SiGe (F-43m), B migration by the interstitial mechanism, ordered zinc-blende, charge +1 | r²SCAN | barrier to long-range migration in three dimensions 0.67 eV
silicon carbide (SiC), nitrogen–vacancy pair moving on the carbon sublattice, 4H, 2+ charge state, unpaired electrons: 1 | RPA+ on r2SCAN's orbitals (remark: The program warned of lost_moment; this method missed its lab check) | Em in the (0 0 1) plane 4.35 eV
InP (F-43m), H migration by the interstitial mechanism, zinc-blende, charge +1 | HSE06 | barrier to long-range migration in three dimensions 1.02 eV
ZnTe (F-43m), P migration by the interstitial mechanism, zinc-blende, charge -1 | r²SCAN (remark: The final single points moved r2SCAN's barrier by -0.15 eV, so it depends on the k-points, or on which electronic state a run finds) | migration energy along at least the [1 0 -1] direction 0.49 eV
WS2 (P63/mmc), Ge migration by the interstitial mechanism, bulk 2H, charge 0 | r²SCAN (remark: r2SCAN's barrier changed by -0.12 eV from the smaller supercell to the larger, so it may not be converged in the cell's size) | Em in the (0 0 1) plane 0.67 eV
silicon nitride (Si3N4), iron interstitial migration, β-phase, 1+ charge state, unpaired electrons: 3 | CCSD(T) embedded in RPA+ (remark: The program warned of embedding_open_shell_cut; this method missed its lab check) | activation energy for migration along [0 0 1] 0.58 eV
β′-MgAg, silver interstitial migration, path: the easiest | r2SCAN on a learned potential's paths | migration barrier Em 0.09 eV
monoclinic IGZO (InGaZnO4) (P2/m), arsenic interstitial migration, ordered crystalline, 3+ charge state | r²SCAN | migration barrier Em in the [0 1 0] direction 1.50 eV | diffusion barrier in the (0 0 1) plane (upper limit) 1.75 eV | upper limit of the migration energy for three-dimensional diffusion 3.40 eV
tungsten diselenide (WSe2), lithium interstitial migration, bulk 2H, 1+ charge state | HSE06 (remark: this method missed its lab check) | Em in the (0 0 1) plane 0.47 eV
Ga2O3, Ca migration by the interstitial mechanism, β-phase, charge +2 | r²SCAN (remark: this method missed its lab check) | activation energy for migration along [0 1 0] 0.65 eV
gallium antimonide (GaSb), manganese interstitial migration, 1+ charge state, unpaired electrons: 4 | HSE06 | barrier to long-range migration in three dimensions 0.25 eV
monoclinic alumina (Al2O3) (C2/m), silicon interstitial migration, θ-phase, 4+ charge state | r²SCAN (remark: In r2SCAN a form with the displaced host atom further from the guest, or the host further rearranged, lies up to 0.2 eV below the lowest compact form) | migration barrier Em in the [0 1 0] direction 1.46 eV | diffusion barrier in the (1 0 0) plane (upper limit) 2.19 eV | upper limit of the migration energy for three-dimensional diffusion 2.44 eV
sodium bromide (NaBr), sodium vacancy migration, rock-salt, 1- charge state | RPA+ on r2SCAN's orbitals | hopping barrier ΔEm for the shortest site-to-site jump (4.21 Å) 0.61 eV
zinc selenide (ZnSe), phosphorus interstitial migration, 1+ charge state | r²SCAN | barrier to long-range migration in three dimensions 0.73 eV
orthorhombic disilicon dinitride oxide (Si2N2O) (Cmc21), phosphorus interstitial migration, orthorhombic, 1+ charge state | HSE06 | migration barrier Em in the [0 0 1] direction 0.97 eV
tetragonal tin monoxide (SnO) (P4/nmm), chlorine interstitial migration, tetragonal, 1+ charge state | r²SCAN | Em in the (0 0 1) plane 1.03 eV | upper limit of the migration energy for three-dimensional diffusion 2.76 eV